r²SCAN run on CuHfZrS4 in Imma, orthorhombic finished: Im ε_inter at ħω = 0.5 eV = 6.0, Im ε_inter at ħω = 0.75 eV = 2.1, Im ε_inter at ħω = 1 eV = 1.6, Im ε_inter at ħω = 1.25 eV = 1.9, Im ε_inter at ħω = 1.5 eV = 0.64, Im ε_inter at ħω = 2 eV = 9.9
r²SCAN run on Sc2Rh in I4/mcm, tetragonal finished: ħω_p (intraband, unscreened) = 3.21 eV, minimum unscreened plasma energy over polarizations = 2.80 eV, lowest bulk plasmon energy = 11.75 eV, −ε1/ε2 at 633 nm = 0.03, solar absorptivity of the opaque material = 45 %, light transmittance τv of a 10 nm layer = 33 %
r²SCAN run on MgHgO2 in C2/c finished: me* (DOS) = 0.58 mₑ, 300 K effective density of conduction-band states NC = 1.1e+19 cm^-3, energy separation between the two lowest conduction bands = 0.43 eV, effective mass (holes) = 1.3 mₑ, valence-band density-of-states effective mass = 2.3 mₑ, effective density of states in the valence band at room temperature = 8.6e+19 cm^-3
r²SCAN run on Ca3Lu4O9 in R3 finished: effective hole mass parallel to the ab plane = 6.8 mₑ, hole effective mass along c = 1.1 mₑ
r²SCAN run on BaNiRhCu in R3m, rhombohedral finished: Im ε_inter at ħω = 0.5 eV = 63, Im ε_inter at ħω = 0.75 eV = 22, Im ε_inter at ħω = 1 eV = 18, Im ε_inter at ħω = 1.25 eV = 20, Im ε_inter at ħω = 1.5 eV = 25, Im ε_inter at ħω = 2 eV = 18
r²SCAN run on MgRh2Ga3 in Cmmm, orthorhombic finished: Rh–Ga nearest-neighbor distance = 2.52 Å, Mg–Rh nearest-neighbor distance = 2.74 Å
r2SCAN+rVV10 run on SrPd2Bi3 in C2/m, monoclinic finished: ρλ along the worst axis = 45.5 ×10⁻¹⁶ Ω m²
r²SCAN run on alpha-ThSi2-type CaSi2 finished: occupation n_3p per Si atom = 3.3, silicon 3p band centre (filled states only, Fermi level at zero) = -3.75 eV
r²SCAN run on Ca2Al2Ge3 in C2/m, monoclinic finished: average interband contribution to Im(ε) in the 800–2500 nm range = 8.6
r2SCAN+U run on Ni2FeTi3(PO4)6 in R3 finished: magnetic moment at the Fe site = -3.47 Bohr magnetons
r²SCAN run on Ba2Pd5P4 in Fmmm, orthorhombic finished: average interband contribution to Im(ε) in the 800–2500 nm range = 25
r2SCAN + spin-orbit coupling run on YZnPO in P4/nmm, tetragonal finished: energy separation of the spin-split valence bands = 0.00 meV, linear spin-splitting coefficient for holes = 0.00 eV Å, energy separation of the spin-split conduction bands = 0.00 meV, conduction-band spin-splitting coefficient α = 0.00 eV Å
r²SCAN run on Ca2ZnSn in P21/m, monoclinic finished: shear modulus = 29.0 GPa, Young's modulus E = 69.7 GPa, Poisson's ratio = 0.20, density ρ = 3.95 g/cm^3, bulk modulus under hydrostatic loading = 38.1 GPa, universal anisotropy index (5G_V/GR + KV/KR − 6) = 0.61
r2SCAN + spin-orbit coupling run on Na2UTiO6 in R3 finished: energy separation of the spin-split valence bands = 280 meV, energy separation of the spin-split conduction bands = 10 meV, conduction-band spin-splitting coefficient α = 0.05 eV Å
r2SCAN+rVV10 run on In5As3S3 in Pmm2 finished: hole effective mass along the a axis = 0.11 mₑ, hole effective mass along c = 0.74 mₑ
r2SCAN+rVV10 run on K2CdHBr5 in Cmc21, orthorhombic finished: electron effective mass m* = 0.41 mₑ
r²SCAN run on Ti4RhIr3 in I4/mmm, tetragonal finished: elastic stiffness constant C11 = 328 GPa, elastic stiffness constant C12 = 203 GPa, elastic stiffness constant C13 = 178 GPa, elastic stiffness constant C33 = 341 GPa, elastic stiffness constant C44 = 74.0 GPa, elastic stiffness constant C66 = 122 GPa
HSE run on Ti2TeSe3 in C2/m, monoclinic finished: calculated band gap with SOC = 0.00 eV
r²SCAN run on Ti4MoCo5 in P4/mmm, tetragonal finished: average interband contribution to Im(ε) in the 800–2500 nm range = 25
r²SCAN run on Sc6NbAl3 in P21/m, monoclinic finished: Sc-3d N(EF) per eV per Sc atom = 0.94, Nb-4d N(EF) per eV per Nb atom = 0.97, Al-3p N(EF) per eV per Al atom = 0.27
r2SCAN+rVV10 run on Cs3BiSe3 in P213, cubic finished: mean atomic volume = 41.8 A^3/atom
r2SCAN+rVV10 run on Fr2MgTe2 in Ibam finished: distance to the convex hull = 0.0 meV/atom, density ρ = 5.25 g/cm^3, E_form (SOC) = -1.234 eV atom⁻¹
r²SCAN run on La2Rh3Ga in R-3m, rhombohedral finished: mean La Bader volume = 20.0 Å³, mean Rh Bader volume = 19.9 Å³, mean Ga Bader volume = 14.6 Å³
r²SCAN run on NiSi64 in P-43m finished: shortest Si–Si distance = 2.35 Å, Ni–Si nearest-neighbor distance = 2.39 Å